{"compound": "hexagonal Ti3CuAl3Ge2", "space_group": "#189", "method": "DFT-r2SCAN", "quadrupole coupling size (Cu) [MHz]": 4.90, "highest NQR line (Cu) [MHz]": 2.45, "field gradient Vzz (Al) [×10²¹ V/m²]": -0.94, "field gradient's asymmetry (Al)": 0.60, "quadrupole coupling size (Al) [MHz]": 3.33, "highest NQR line (Al) [MHz]": 0.942}
{"compound": "orthorhombic MnFePtGa", "space_group": "#44", "method": "DFT-r2SCAN", "nearest neighbours (Fe–Ga) [Å]": 2.63, "nearest neighbours (Mn–Fe) [Å]": 2.64, "nearest neighbours (Pt–Ga) [Å]": 2.64}